Computed values

TaRu(111)/tetragonal PbTiO3(100); r2SCAN+rVV10 with HSE06 band edges (remark: this method failed a lab check: a barrier's change between two metals on one substrate); electron barrier 0.50 eV; hole barrier 2.36 eV